Within r2SCAN, rhombohedral MoRu4Co in R3 ((0001) plane strained biaxially by +0.8%) is found to have a strain normal to the (0001) plane of -0.569 %.

RbTl2CO3F in P21/m was studied in PBEsol (remark: doubtful), where its hole mass (harmonic mean over directions) equals 3.609 m_e.

cubic MgYZnGa in F-43m (in the MgYAuGa lattice) was studied in HSE06, where its lowest optical phonon at the zone centre (negative if imaginary) equals 121.5 cm⁻¹.

Within r²SCAN+D3(BJ), tetragonal HfGeO4 in I4_1/amd is found to have a static dielectric constant of 13.

tetragonal Y2ZnAl in P4/mmm was studied in PBEsol, where its bulk modulus equals 68 GPa.

Within r2SCAN, CsNaMoCl6 in P312 (-1.2% biaxial strain in the (0001) plane) is found to have a strain normal to the (0001) plane of 1.259 %.

YGa3 in Pm-3m was studied in LDA, where its volume equals 18 Å³/atom.

trigonal Ca3Se2Te in P-3m1 was studied in LDA, where its electron effective mass equals 0.35 m_e.